Crystal  Space group  Case  Method  Remark  Formation energy [eV per atom]
TaNbC2  P-6m2  -  DFT (PBEsol)  -  -0.2
Hf3TiO8  Amm2  -  DFT (PBEsol)  doubtful: it includes the strain energy of another functional's geometry  -3.4
BaAl2ZrO6  I-42m  -  DFT (PBE)  -  -2.9
ZrPtS2Se2  P-3m1  -  optB88-vdW  doubtful: it includes the strain energy of another functional's geometry  -1.0
CoGa2Te4  P-42m  -  PET-OMat-S (machine-learned potential)  -  -0.2
Pt2VPdGe2Si2  Pm  -  DFT (PBE)  doubtful: it includes the strain energy of another functional's geometry  -0.4
Ru5Ir  R32  -  DFT (r2SCAN)  -  0.0
Sc3In2N5  C2/m  -  MACE-MPA-0 (machine-learned potential)  -  -1.0
MnNiB2P2  Pm  -  DFT (PBEsol)  -  -0.1
LiSr2LaTi4O12  I4/mmm  -  SevenNet-l3i5 (machine-learned potential)  -  -3.1
SrV2GeO6  Cc  -  PBE+U  -  -2.6
TiNiCuGa  P4mm  -  PW91  doubtful: it includes the strain energy of another functional's geometry  -0.3
IrCo2Ni  P3m1  -  DFT (PBE)  doubtful: it includes the strain energy of another functional's geometry  0.1
HfZrN2  P4/mmm  -  SevenNet-0 (machine-learned potential)  -  -1.7
Ga5As4Sb  R3m  -  MACE-MPA-0+D3(BJ) (machine-learned potential)  -  -0.3
Ba2ScSbS6  Fm-3m  -  DFT (LDA)  -  -1.4
SrTiN2  P-6m2  -  DFT (r2SCAN)  -  -0.5
Mg2GeSiN4  Pc  -  PET-OMAD-S (machine-learned potential)  -  -1.0
ZrTiC2  C2/m  -  PET-OMAD-S (machine-learned potential)  -  -0.9
VPtS4  P2/m  -  DFT (r2SCAN)  doubtful: it includes the strain energy of another functional's geometry  -0.6
Cu2SbI  P3m1  -  PET-MAD-S 1.6 (machine-learned potential)  doubtful: it includes the strain energy of another functional's geometry  0.0
IrVO3  R3c  -  DFT (PBE)  not the ground state  -1.3
Cd4S2SeTe  P4mm  -  DFT (LDA)  -  -0.4
Ag12Sn3Sb  Pmm2  -  LAK  doubtful: it includes the strain energy of another functional's geometry  0.1
Sc3Al2InN6  P-1  P-1-ordered, unlike-pair fraction 43%  DFT (r2SCAN)  -  -1.5
GePb2O6  C2  -  MACE-MPA-0 (machine-learned potential)  -  -1.2
WGa3  I4/mmm  -  PET-MAD-S 1.6 (machine-learned potential)  -  0.1
Pb2SeTe  R-3m  -  DFT (LDA)  doubtful: it includes the strain energy of another functional's geometry  -0.4
LaYLu2O6  P4/mmm  -  MS2  doubtful: it includes the strain energy of another functional's geometry  -3.1
ScSn2TaO6  Pmm2  -  DFT (PBEsol)  -  -2.4
Pb2HfZrS6  Pmm2  -  DFT (LDA)  doubtful: it includes the strain energy of another functional's geometry  -1.2
CeHfO4  C2/c  -  RPBE  doubtful: it includes the strain energy of another functional's geometry  -3.2